rhombohedral TlO3Br [R3m] was studied in rVV10, where its electron effective mass equals 0.67 m₀.
Within SevenNet-0 (machine-learned potential), a neutral Sb vacancy (next to 5 La and 1 Y) in La3YSb4 [Cmmm] (32-atom cell, from the pure elements) is found to have a defect formation enthalpy ΔHf of 2.45 eV.
Within r2SCAN, orthorhombic WMoTa14 [Cmmm] is found to have a density of electronic states g(E) within roughly 0.4 eV on either side of the Fermi level of 1.160 states/eV per atom and a mixing enthalpy with respect to Cmmm Ta7Mo and Cmmm Ta7W of 0.182 meV atom⁻¹.
Te_S in triclinic Pb4SSe3 [P-1] (1 of 4 replaced) was studied in PBEsol, where its calculated gap between the highest occupied and lowest unoccupied levels equals 0.192 eV.
CsCu3S2 [P-3m1] was studied in LDA, where its calculated widest band gap in the vicinity of the Fermi level equals 1.689 eV and its calculated gap between the highest occupied and lowest unoccupied levels equals 1.689 eV.
Au_i^{0} in trigonal Sn3Cu2Au [P-3m1] (supercell size: 36 atoms, reference: pure elements) was studied in optB88-vdW (remark: doubtful: it includes the strain energy of another functional's geometry), where its defect formation enthalpy ΔHf equals 1.09 eV.
The (10-11) surface plane of rhombohedral Sn4AuPd2 [R-3m] (d_slab = 11.2 Å) was studied in r2SCAN, where its mean nearest-neighbor separation equals 2.724 Å, its geometric slab thickness excluding atomic radii equals 9.620 Å and its smallest interatomic separation equals 2.671 Å.
Within MS-PBEl, the (110) surface of cubic Rb3Bi [Fm-3m] (12.6 Å film) is found to have a conduction band minimum below the vacuum level of 2.04 eV.